Task: estimate the OFR2 result for InB4N5 (Imm2).
Answer: hole mass (harmonic mean over directions) 1.029 m_e

Q: What does PBEsol give for tetragonal Ti2Ta2GeSi (P4mm, no. 99) (fixed Ta2V2GeSi cell)?
A: The density of states within about 0.2 eV of the Fermi level is 0.561 states/eV per atom, the Drude plasma energy (mean over directions) is 4.278 eV, the Drude plasma energy (in the basal plane) is 4.760 eV, the Drude plasma energy (along c) is 3.095 eV, the resistivity times mean free path, ρλ (mean over directions) is 12.44 10⁻¹⁶ Ω m² and the resistivity times mean free path, ρλ (in the basal plane) is 10.04 10⁻¹⁶ Ω m².

Task: estimate the rigid-ion Morse (force field) result for trigonal Sn2ZrSr2BaO9 (P3m1, no. 156).
Answer: bulk modulus 162 GPa

Q: What does HSE06 give for tetragonal intermetallic Zr2Co (I4/mcm, no. 140) (remark: without LO-TO splitting)?
A: The highest zone-center phonon is 212 cm⁻¹.

Task: estimate the SG4 result for hexagonal intermetallic BaMgCd (P-6m2, no. 187).
Answer: resistivity times mean free path, ρλ (in the basal plane) 15.58 10⁻¹⁶ Ω m² and resistivity times mean free path, ρλ (along c) 26.69 10⁻¹⁶ Ω m²

Task: estimate the r²SCAN+D3(BJ) result for Hf2ZrS3Se3 (P3m1) (at 0.5 GPa) (remark: without LO-TO splitting).
Answer: highest zone-center phonon 332 cm⁻¹

Q: What does EV93 give for Ruddlesden-Popper ZrBa2O4 (under biaxial strain of -3% in the (001) plane)?
A: The mean electronic relative permittivity is 4.380, the long-wavelength refractive index (mean over directions) is 2.093 and the birefringence (extraordinary less ordinary index) is 0.002.

Task: estimate the GW (G0W0@r²SCAN) result for orthorhombic Ga2S3 (gallium sulfide) (Imm2, no. 44).
Answer: computed band gap 3.1 eV
Measurements on Ga2S3 (Cc) find a band gap of 3.2 eV.